Ge5Si2 (R3m), under 1.5 GPa by r2SCAN -> mean atomic volume 21.6 Å^3/atom
rock-salt YS (Fm-3m) by PBEsol -> density 4.938 g/cm³, avg. NN distance r_NN 2.730 Å, lattice parameter a 5.460 Å, average Y-site bond length (6 nearest neighbors) 2.730 Å; vs expt.: density = 4.95 g/cm³, a = 5.496 Å (cubic)
Nb2Fe3Co (P63/mmc), under 4 GPa by GAM -> electronic DOS in a window of about ±0.4 eV centered on the Fermi energy 1.192 states/eV per atom, near-E_F spin polarization 1.29 %, largest atomic spin magnetic moment 2.548 Bohr magnetons
Cs2Li4Ac2BiSb3 (Cm) by HSE06 -> heat of formation -0.91 eV atom⁻¹
C10H24Cu2N4O8 (P-1), under 0.5 GPa by rVV10 (remark: not the ground state; doubtful: two programs disagree under rVV10) -> theoretical VBM–CBM gap 0.49 eV
VSn2PtSe8 (P3m1), -0.8% axial strain in the [0001] direction by PBEsol+DMFT -> long-time d-shell moment in the paramagnet (maximum over sites) 1.671 Bohr magnetons, maximum instantaneous local moment of a d shell 2.260 Bohr magnetons, effective mass enhancement 2.797
MgSc2Ge2 (P4/mbm), +0.75% shear strain between [001] and [110] by r2SCAN -> avg. NN distance r_NN 2.651 Å, min. Mg–1NN distance 2.752 Å, d_max from Mg to its first coordination shell 2.752 Å
C12H14N4O6Cd (P-1) by r2SCAN+D3(BJ) -> effective mass of electrons 1.77 m_0
Fe4Pt5Ni (P4/mmm), at 6 GPa by r2SCAN -> dilatation ΔV/V -2.477 %
TiAuAg (I4mm) by HSE06 -> magnetic moment 0.27 μB/atom
body-centered cubic Mo, +1.2% axial strain in the [001] direction by PBEsol -> electronic DOS in a window of about ±0.2 eV centered on the Fermi energy 0.620 states/eV per atom, ⟨v_F⟩ 7.992 10⁵ m/s, strain-induced change in total energy 2.898 meV atom⁻¹, axial stress under uniaxial loading (tensile positive) 5.101 GPa
In2Au4SbAs (I4/mmm) by PET-OMat-S (machine-learned potential) -> heat of formation -0.05 eV atom⁻¹
AlGaN2 (P3m1) by PBEsol -> hole effective mass m_h* harmonically averaged over directions 0.686 m_0
TaTiCo10 (Pmmm) by r2SCAN (remark: doubtful) -> magnetic moment 1.12 μB/atom
CaSc2Te4 (I422) by AM05 -> mean atomic volume 32.7 Å^3/atom
YMnIn (C2/m) by PBEsol (remark: without LO-TO splitting) -> highest Γ-point phonon frequency 372 cm^-1
YTaN2O (P3221) by PBEsol -> mean atomic volume 12.3 Å^3/atom
Mg3Lu4Al (P4/mmm), constrained to the Mg3Sc4Al lattice by PBEsol -> electronic DOS in a window of about ±0.2 eV centered on the Fermi energy 0.807 states/eV per atom, Voigt–Reuss–Hill shear modulus 34.63 GPa, VRH-averaged elastic modulus E 89.55 GPa, elastic stiffness coefficient c11 91.85 GPa, elastic stiffness coefficient c12 56.14 GPa, elastic stiffness coefficient c13 66.91 GPa
SiW2AlC2 (P63/mmc) by LDA -> theoretical VBM–CBM gap 0.00 eV
CdMg3S3Te (R3m) by r2SCAN -> mean atomic volume 25.7 Å^3/atom
Pd2B (Pnnm) by LDA -> electronic DOS in a window of about ±0.2 eV centered on the Fermi energy 0.279 states/eV per atom
Tl2MnSiS4 (I-42m) by HSE06 -> density 5.259 g/cm³, avg. NN distance r_NN 2.439 Å, lattice parameter a 7.869 Å, lattice parameter c 6.323 Å, average S-site bond length (2 nearest neighbors) 2.310 Å
In2GeSTe2 (P3m1) by PET-MAD-S 1.6 (machine-learned potential) -> elastic stiffness coefficient c44 21.08 GPa, Poisson's ratio ν_H in the Hill approximation 0.257, longitudinal acoustic velocity (polycrystalline average) 2.993 km s⁻¹, transverse elastic wave velocity in the polycrystal 1.711 km s⁻¹, Debye temperature from elastic constants 187.9 K
Bi2O2Se (Immm), constrained to the Bi2O2S lattice by N12 -> median energy of optical transitions 3.862 eV
EuNiSn3 (I4mm), +1.6% biaxial strain in (001), no Poisson relaxation by PBEsol -> magnetic moment 1.38 μB/atom
PbMgSn3Se2Te3 (Amm2) by r2SCAN -> theoretical lowest direct band-gap energy E_dir 0.337 eV
CsSe3 (P-1), +2.4% axial strain in the [001] direction by r2SCAN -> lattice parameter a 4.785 Å, b lattice parameter 9.921 Å, lattice parameter c 12.41 Å, density 4.201 g/cm³, avg. NN distance r_NN 2.688 Å, min. Se–1NN distance 2.326 Å
rhombohedral BaBiO3, -1% axial strain in the [0001] direction by HSE06 -> average Poisson strain 0.266 %
MgGeBi2 (P4/mmm) by PET-OMat-S (machine-learned potential) -> mean atomic volume 26.7 Å^3/atom
KSnH (P21/m) by BEEF-vdW -> lowest optical phonon frequency at Γ (imaginary shown as negative) 70.17 cm^-1
MgCd2Zn4Te7 (R3m), -0.75% equibiaxial strain in (0001) by optB88-vdW -> theoretical lowest direct band-gap energy E_dir 0.871 eV
Ba2Au4Zn3Ga (P-4m2), +4.5% equibiaxial strain in (001) by HSE06 -> theoretical VBM–CBM gap 0.00 eV